Calculated properties

* TiW5Al2 intermetallic (space group P-4m2): SevenNet-l3i5 (machine-learned potential) bulk modulus K 214 GPa
* bismuth copper oxide BiCuO2 (space group R-3m): PBEsol bulk modulus K 107 GPa
* Zr2Ti4TaMoGe4 (space group I4mm): r2SCAN bulk modulus K 154 GPa
* Sc2TaNbN4O2 (space group Pm): MACE-MPA-0 (machine-learned potential) bulk modulus K 155 GPa
* Al3GaN3P (space group Cm): PET-MAD-S 1.6 (machine-learned potential) bulk modulus K 159 GPa
* CuBC4N4 (space group P-43m): PBEsol bulk modulus K 72 GPa
* NiAl2Cu5 (space group Pmmm): PET-OMat-S (machine-learned potential) bulk modulus K 136 GPa
* HfMnCoPt intermetallic (space group Pmmm): LDA bulk modulus K 181 GPa
* L12 TiAl3 (space group Pm-3m): optB88-vdW bulk modulus K 98 GPa [experiment: TiAl3 (tI8, I4/mmm): bulk modulus 105.6 GPa (polycrystal, average of single-crystal constants)]
* V7Ir intermetallic (space group I4/mmm): MACE-MPA-0 (machine-learned potential) bulk modulus K 211 GPa
* hafnium iridium silicide HfIrSi (space group Pnma): r2SCAN bulk modulus K 227 GPa
* KNiGaF6 (space group P312): PET-OMat-S (machine-learned potential) bulk modulus K 38 GPa
* scandium hafnium nitride Sc2Hf3N4 (space group P-3m1): PET-OMat-S (machine-learned potential) bulk modulus K 192 GPa
* Hf2FeIn intermetallic (space group P4/mmm): PET-OMat-S (machine-learned potential) bulk modulus K 113 GPa
* LiZrPdGa (space group P-43m): MACE-MPA-0 (machine-learned potential) bulk modulus K 91 GPa
* NiAg3 intermetallic (space group P4/nmm): PET-OMat-S (machine-learned potential) bulk modulus K 100 GPa
* CaLaPTe (space group R3m): r2SCAN bulk modulus K 54 GPa
* Sc5Ru4In intermetallic (space group P4/mmm): PET-OMat-S (machine-learned potential) bulk modulus K 109 GPa
* hafnium niobium platinum silicide HfNb3Pt4Si4 (space group Pm): PET-OMat-S (machine-learned potential) bulk modulus K 209 GPa
* holmium potassium selenide HoKSe2 (space group R-3m): PET-OMat-S (machine-learned potential) bulk modulus K 36 GPa
* NbNiMo4 intermetallic (space group Cmmm), lattice parameters set to NbWMo4 values: PBEsol bulk modulus K 193 GPa
* hafnium selenide Hf2Se (space group P63/mmc): r2SCAN bulk modulus K 124 GPa
* ordered Cd0.25Zn0.75Se (space group P-4m2): BLYP bulk modulus K 54 GPa
* MgCdCu3Ga intermetallic (space group P63mc): PET-OMAD-S (machine-learned potential) bulk modulus K 98 GPa